First-principles data

AgBiCr2O8 [I-4]; DFT (r2SCAN); m_e* (DOS) 6.1 mₑ; electron effective density of states (Nc) at 300 K 3.8e+20 cm^-3; splitting between the lowest and second-lowest conduction bands 0.36 eV; effective mass of a hole (m*_h) 7.0 mₑ; hole DOS effective mass 18 mₑ; VB effective density of states at 300 K 1.9e+21 cm^-3
Fr2AgCl7 [I4/mmm]; r²SCAN+rVV10; m_e* (DOS) 2.0 mₑ; electron effective density of states (Nc) at 300 K 7.3e+19 cm^-3; splitting between the lowest and second-lowest conduction bands 1.61 eV; effective mass of a hole (m*_h) 2.2 mₑ; hole DOS effective mass 9.7 mₑ; VB effective density of states at 300 K 7.6e+20 cm^-3
Rb2In2Sb2O [C2/m]; r²SCAN+rVV10; m_e* (DOS) 0.62 mₑ; electron effective density of states (Nc) at 300 K 1.2e+19 cm^-3; splitting between the lowest and second-lowest conduction bands 1.39 eV; effective mass of a hole (m*_h) 0.57 mₑ; hole DOS effective mass 2.6 mₑ; VB effective density of states at 300 K 1e+20 cm^-3
AcZnSnH [P3m1]; DFT (r2SCAN); m_e* (DOS) 1.7 mₑ; electron effective density of states (Nc) at 300 K 5.5e+19 cm^-3; splitting between the lowest and second-lowest conduction bands 1.09 eV; effective mass of a hole (m*_h) 0.14 mₑ; hole DOS effective mass 0.26 mₑ; VB effective density of states at 300 K 3.3e+18 cm^-3
CaZrO3 [I4/mcm]; DFT (r2SCAN); m_e* (DOS) 2.0 mₑ; electron effective density of states (Nc) at 300 K 7.1e+19 cm^-3; splitting between the lowest and second-lowest conduction bands 0.00 eV; effective mass of a hole (m*_h) 1.3 mₑ; hole DOS effective mass 6.0 mₑ; VB effective density of states at 300 K 3.6e+20 cm^-3
K3Nd2YSe6 [C2/m]; r²SCAN+rVV10; m_e* (DOS) 1.4 mₑ; electron effective density of states (Nc) at 300 K 4e+19 cm^-3; splitting between the lowest and second-lowest conduction bands 0.35 eV; effective mass of a hole (m*_h) 0.74 mₑ; hole DOS effective mass 1.4 mₑ; VB effective density of states at 300 K 4.1e+19 cm^-3
BaZn2O3 [Immm]; DFT (r2SCAN); m_e* (DOS) 0.33 mₑ; electron effective density of states (Nc) at 300 K 4.7e+18 cm^-3; splitting between the lowest and second-lowest conduction bands 2.03 eV; effective mass of a hole (m*_h) 1.1 mₑ; hole DOS effective mass 2.9 mₑ; VB effective density of states at 300 K 1.3e+20 cm^-3
Zn2MnNpO6 [R-3]; r²SCAN+U; m_e* (DOS) 2.1 mₑ; electron effective density of states (Nc) at 300 K 7.8e+19 cm^-3; energy distance to the next-lowest conduction band with the same spin orientation 0.32 eV; energy distance to the bottom of the conduction band of opposite spin 0.53 eV; effective mass of a hole (m*_h) 1.3 mₑ; hole DOS effective mass 1.8 mₑ